| compound | symmetry | theory | EFG tensor eigenvalue V_zz for Ir [×10²¹ V/m²] | Ir-site field-gradient asymmetry parameter |
|---|---|---|---|---|
| CrIrPd2 | P4/mmm | r2SCAN meta-GGA | -3.44 | 0.00 |